DFT results

r²SCAN+U run on MnBa2Si2O7Cl [P4bm, No. 100] finished: electron effective mass = 2.70 mₑ